{"formula": "isolated neutral Ga–Hg diatomic system", "case": "lowest state found, E(AB) − E(A) − E(B)", "xc": "scalar-relativistic PBE0", "remark": "not checked against measurements", "pair potential V(r) at r = 2.4 Å [eV]": 0.013, "pair potential V(r) at r = 2.6 Å [eV]": -0.216}
{"formula": "an isolated pair of neutral I and Ir atoms", "case": "lowest electronic state found, relative to the separate atoms", "xc": "scalar-relativistic ωB97M-V", "remark": "not checked against measurements", "pair potential V(r) at r = 0.4 Å [eV]": 8705.6, "pair potential V(r) at r = 0.45 Å [eV]": 6054.0, "pair potential V(r) at r = 0.5 Å [eV]": 4361.8, "pair potential V(r) at r = 0.6 Å [eV]": 2431.7, "pair potential V(r) at r = 0.7 Å [eV]": 1403.6, "pair potential V(r) at r = 0.8 Å [eV]": 833.3}
{"formula": "isolated neutral O–Hg diatomic system", "case": "lowest state found, E(AB) − E(A) − E(B)", "xc": "scalar-relativistic LDA", "remark": "not checked against measurements", "pair potential V(r) at r = 0.5 Å [eV]": 983.7, "pair potential V(r) at r = 0.6 Å [eV]": 539.9, "pair potential V(r) at r = 0.7 Å [eV]": 307.5, "pair potential V(r) at r = 0.8 Å [eV]": 181.3, "pair potential V(r) at r = 0.9 Å [eV]": 108.9, "pair potential V(r) at r = 1 Å [eV]": 65.31}
{"formula": "isolated neutral F–Ta diatomic system", "case": "lowest state found, E(AB) − E(A) − E(B)", "xc": "scalar-relativistic Hartree-Fock", "remark": "not checked against measurements; lacks spin-orbit coupling, which matters here", "pair potential V(r) at r = 0.8 Å [eV]": 164.8, "pair potential V(r) at r = 0.9 Å [eV]": 96.11, "pair potential V(r) at r = 1 Å [eV]": 56.79, "pair potential V(r) at r = 1.1 Å [eV]": 32.98, "pair potential V(r) at r = 1.2 Å [eV]": 18.04, "pair potential V(r) at r = 1.3 Å [eV]": 8.563}
{"formula": "isolated neutral Mn–In diatomic system", "case": "lowest state found, E(AB) − E(A) − E(B)", "xc": "scalar-relativistic MP2", "remark": "not checked against measurements", "pair potential V(r) at r = 0.3 Å [eV]": 7878.6, "pair potential V(r) at r = 0.35 Å [eV]": 5303.9, "pair potential V(r) at r = 0.4 Å [eV]": 3703.8, "pair potential V(r) at r = 0.45 Å [eV]": 2676.0, "pair potential V(r) at r = 0.5 Å [eV]": 1973.0, "pair potential V(r) at r = 0.6 Å [eV]": 1058.3}
{"formula": "isolated neutral Tc–Pt diatomic system", "case": "lowest state found, E(AB) − E(A) − E(B)", "xc": "scalar-relativistic Hartree-Fock", "remark": "not checked against measurements", "pair potential V(r) at r = 0.4 Å [eV]": 7647.2, "pair potential V(r) at r = 0.45 Å [eV]": 5314.5, "pair potential V(r) at r = 0.5 Å [eV]": 3771.4, "pair potential V(r) at r = 0.6 Å [eV]": 2050.1, "pair potential V(r) at r = 0.7 Å [eV]": 1185.0, "pair potential V(r) at r = 0.8 Å [eV]": 695.6}
{"formula": "isolated neutral V–Rh diatomic system", "case": "lowest state found, E(AB) − E(A) − E(B)", "xc": "scalar-relativistic CCSD(T)", "remark": "not checked against measurements", "pair potential V(r) at r = 0.8 Å [eV]": 299.8, "pair potential V(r) at r = 0.9 Å [eV]": 174.0, "pair potential V(r) at r = 1 Å [eV]": 103.1, "pair potential V(r) at r = 1.1 Å [eV]": 60.60, "pair potential V(r) at r = 1.2 Å [eV]": 34.41}
{"formula": "an isolated pair of neutral Hf and Pt atoms", "case": "lowest electronic state found, relative to the separate atoms", "xc": "scalar-relativistic ωB97M-V", "remark": "not checked against measurements", "pair potential V(r) at r = 1 Å [eV]": 282.6}
{"formula": "an isolated pair of neutral Zr and Sb atoms", "case": "lowest electronic state found, relative to the separate atoms", "xc": "scalar-relativistic ωB97M-V", "remark": "not checked against measurements", "pair potential V(r) at r = 0.35 Å [eV]": 8122.7, "pair potential V(r) at r = 0.4 Å [eV]": 5575.7, "pair potential V(r) at r = 0.45 Å [eV]": 3976.2, "pair potential V(r) at r = 0.5 Å [eV]": 2943.1, "pair potential V(r) at r = 0.6 Å [eV]": 1704.7, "pair potential V(r) at r = 0.7 Å [eV]": 1008.1}
{"formula": "isolated neutral Mn–As diatomic system", "case": "lowest state found, E(AB) − E(A) − E(B)", "xc": "scalar-relativistic PBE0", "remark": "not checked against measurements", "pair potential V(r) at r = 1.2 Å [eV]": 41.77, "pair potential V(r) at r = 1.3 Å [eV]": 26.42, "pair potential V(r) at r = 1.4 Å [eV]": 16.39, "pair potential V(r) at r = 1.5 Å [eV]": 9.875, "pair potential V(r) at r = 1.6 Å [eV]": 5.716, "pair potential V(r) at r = 1.8 Å [eV]": 1.154}
{"formula": "isolated neutral Ge–I diatomic system", "case": "lowest state found, E(AB) − E(A) − E(B)", "xc": "scalar-relativistic r2SCAN", "remark": "not checked against measurements", "pair potential V(r) at r = 0.3 Å [eV]": 10089.5, "pair potential V(r) at r = 0.35 Å [eV]": 6825.2, "pair potential V(r) at r = 0.4 Å [eV]": 4806.3, "pair potential V(r) at r = 0.45 Å [eV]": 3381.3, "pair potential V(r) at r = 0.5 Å [eV]": 2436.2, "pair potential V(r) at r = 0.6 Å [eV]": 1369.1}
{"formula": "an isolated pair of neutral C and Fe atoms", "case": "lowest electronic state found, relative to the separate atoms", "xc": "scalar-relativistic r2SCAN", "remark": "not checked against measurements", "pair potential V(r) at r = 0.35 Å [eV]": 897.8, "pair potential V(r) at r = 0.4 Å [eV]": 642.5, "pair potential V(r) at r = 0.45 Å [eV]": 467.5, "pair potential V(r) at r = 0.5 Å [eV]": 340.3, "pair potential V(r) at r = 0.6 Å [eV]": 179.2, "pair potential V(r) at r = 0.7 Å [eV]": 93.98}